* β-brass (ZnCu), (110) surface plane, 10.3 Å thick layer: PBEsol density of states within about 0.2 eV of the Fermi level 0.303 states/eV per atom
* NiCoSi4 (space group R-3m, #166), (11-20) surface plane, 3.8 Å thick layer: PBE density of states within about 0.2 eV of the Fermi level 0.495 states/eV per atom
* AlSc2 (space group P63/mmc, #194), (11-20) surface plane, 9.8 Å thick layer: LDA density of states within about 0.2 eV of the Fermi level 1.268 states/eV per atom
* NiCoB2 (space group Amm2, #38): r2SCAN density of states within about 0.2 eV of the Fermi level 0.482 states/eV per atom, mean Fermi velocity 3.614 10⁵ m/s
* Pb, thin film exposing the (0001) face, ca. 12 Å thick, outermost lead exchanged for indium: PBE (remark: doubtful) density of states within about 0.2 eV of the Fermi level 0.687 states/eV per atom
* body-centered cubic Mo, (110) surface plane, 4.5 Å thick layer: PBE density of states within about 0.2 eV of the Fermi level 1.076 states/eV per atom
* L12 FeNi3, (111) surface plane, 8.1 Å thick layer: vdW-DF-C09 density of states within about 0.2 eV of the Fermi level 0.832 states/eV per atom, largest spin moment on one atom 2.845 μB
* Ti2CN (space group R-3m, #166), (11-20) surface plane, 7.5 Å thick layer: PBEsol density of states within about 0.2 eV of the Fermi level 0.328 states/eV per atom
* rock-salt BiY, (110) surface plane, 6.6 Å thick layer: PBEsol density of states within about 0.2 eV of the Fermi level 0.496 states/eV per atom
* epsilon-TaN (space group P-62m, #189), (10-11) surface plane, 4.9 Å thick layer: PBEsol density of states within about 0.2 eV of the Fermi level 0.319 states/eV per atom
* WTaS4 (space group Cm, #8): PBE+D3(BJ) density of states within about 0.2 eV of the Fermi level 0.405 states/eV per atom, shear modulus (Hill average) 43.59 GPa, Young's modulus (Hill average) 105.8 GPa, Poisson's ratio (Hill average) 0.214
* CuAl2, thin film exposing the (101) face, ca. 8 Å thick, outermost copper exchanged for ruthenium: PBEsol (remark: doubtful) density of states within about 0.2 eV of the Fermi level 0.428 states/eV per atom
* ZrTi4N5 (space group Immm), (001) surface, 22.9 Å film: PBE density of states within about 0.2 eV of the Fermi level 0.457 states/eV per atom
* CuGa2 (space group Fm-3m, #225), (110) surface plane, 8.1 Å thick layer: PBEsol density of states within about 0.2 eV of the Fermi level 0.400 states/eV per atom
* BaSrRh4Ge4 (space group C2/m), (010) surface, 4.2 Å film: PBEsol density of states within about 0.2 eV of the Fermi level 0.648 states/eV per atom
* NiCoSi2 (space group P21, #4), (001) surface plane, 8.8 Å thick layer: PBEsol density of states within about 0.2 eV of the Fermi level 0.497 states/eV per atom
* IrRuSi4 (space group R-3m, #166), (11-20) surface plane, 5.7 Å thick layer: LDA density of states within about 0.2 eV of the Fermi level 0.495 states/eV per atom
* rhombohedral Bi (space group R-3m), (0001) surface, 7.8 Å film: PBE+D3(BJ) density of states within about 0.2 eV of the Fermi level 0.126 states/eV per atom
* PbAu2Ca2 (space group P4/mbm, #127), (100) surface plane, 3.9 Å thick layer: PBE+D3 (remark: doubtful) density of states within about 0.2 eV of the Fermi level 0.536 states/eV per atom
* Ta2NbN3 (space group P-62c), (10-10) surface, 4.5 Å film: PBEsol density of states within about 0.2 eV of the Fermi level 0.905 states/eV per atom
* Ga8LaNa (space group C2/m, #12), (010) surface plane, 4.4 Å thick layer: PBE density of states within about 0.2 eV of the Fermi level 0.581 states/eV per atom
* body-centered cubic Nb, (111) surface plane, 5.6 Å thick layer: r2SCAN density of states within about 0.2 eV of the Fermi level 0.767 states/eV per atom
* HfCd (space group P4/nmm), (110) surface, 4.3 Å film: PBEsol density of states within about 0.2 eV of the Fermi level 0.952 states/eV per atom
* La2Sb (space group I4/mmm, #139), (100) surface plane, 7.0 Å thick layer: PBE density of states within about 0.2 eV of the Fermi level 1.598 states/eV per atom